Calculated properties

r2SCAN+rVV10 gives alpha-LiSiON a net magnetic moment of 0.00 μB per atom.